## α-cristobalite SiO2(101) with 4.9 single silanols per nm², reaction O-V(NMe2)3* + H2O → O-V(NMe2)2(OH)* + HNMe2 (co-reactant's ligand exchange; following O-H* + V(NMe2)4 → O-V(NMe2)3* + HNMe2; the grafted V is bonded to one O of the surface), 1.63 nm² cell
r2SCAN+rVV10 results
remark: this method missed its lab check on barriers; the reference surface isn't in its lowest form; the reference surface relaxed to a lower form
forward reaction barrier from the adsorbed state: 0.28 eV
energy of the transition state above the separated reactants: -0.35 eV
barrier for the back reaction of the adsorbed products: 0.57 eV
overall reaction barrier, maximum energy rise from any state to a subsequent state, including product desorption: 0.73 eV

## Ge(001)-(2×1) with all other surface sites capped by Cl, reaction GeCl4(g) → GeCl3* + Cl* (dissociative adsorption) at the two atoms of one dimer (bare Ge and bare Ge), surface cell area 2.56 nm²
rev-vdW-DF2//r2SCAN+rVV10 results
remark: r2SCAN+rVV10 missed its lab check on barriers
forward reaction barrier from the adsorbed state: 0.54 eV
energy of the transition state above the separated reactants: -0.08 eV
ΔE‡_rev: 1.41 eV
energetic span δE, max(E<sub>j</sub> − E<sub>i</sub>) with state j after state i: 0.54 eV

## Si(100)-(2×1) with a monolayer of hydrogen (one H on every dimerized Si), reaction Si-H* + Al(iBu)3 → Si-Al(iBu)2* + isobutane (ligand exchange on a hydrogen-ended surface), 1.18 nm² surface cell
HSE06-D3(BJ)//r2SCAN+rVV10 with a ωB97M-V cluster correction results
remark: not checked against measurements; crowded by its periodic images
barrier height ΔE‡ referenced to the adsorbed reactant state: 1.26 eV
ΔE<sub>TS</sub> (vs. separated reactants): 0.28 eV
transition-state energy relative to the adsorbed products: 1.60 eV
effective barrier with desorption included (largest climb from any state to a later one along the reaction path): 1.26 eV